The neutral Rh vacancy (V_Rh) in rhombohedral Ca2RhZn3 [R-3m, #166] (cell size N_atoms = 24) was studied in r²SCAN-L, where its D(E) averaged from about 0.4 eV below to about 0.4 eV above EF equals 0.559 states/eV per atom.

Within DFT-r2SCAN, Ni substituting for Mo (Ni_Mo) in beta-MoB2 [R-3m, #166] (substituted fraction x = 1/8) is found to have a D(E) averaged from about 0.4 eV below to about 0.4 eV above EF of 0.351 states/eV per atom.

Within rMS-RPBEl, a neutral native Ag interstitial (Ag_i) in hexagonal PdAg15 [P-6m2, #187] (cell size N_atoms = 32) is found to have a D(E) averaged from about 0.4 eV below to about 0.4 eV above EF of 0.293 states/eV per atom.

A neutral Ti antisite on the Ag site (Ti_Ag) in trigonal Ti2AgAl3 [P3m1, #156] (cell size N_atoms = 24) was studied in AM05, where its D(E) averaged from about 0.4 eV below to about 0.4 eV above EF equals 0.801 states/eV per atom.

A neutral H interstitial (H_i) in rhombohedral Sr2PtPd3 [R-3m, #166] (cell size N_atoms = 24) was studied in rev-vdW-DF2, where its D(E) averaged from about 0.4 eV below to about 0.4 eV above EF equals 0.500 states/eV per atom.

Within OFR2, CdYCu [P-62m] is found to have a D(E) averaged from about 0.4 eV below to about 0.4 eV above EF of 0.700 states/eV per atom.

Within optB88-vdW, orthorhombic ordered W0.5Mo1.5CuAl5 [Cmmm, #65] is found to have a D(E) averaged from about 0.4 eV below to about 0.4 eV above EF of 0.192 states/eV per atom.

SmRuGe [P4/nmm] was studied in DFT-PBEsol, where its D(E) averaged from about 0.4 eV below to about 0.4 eV above EF equals 3.021 states/eV per atom, its spin polarization near the Fermi level equals 86.26 % and its max. atomic spin moment ms equals 5.486 Bohr magnetons.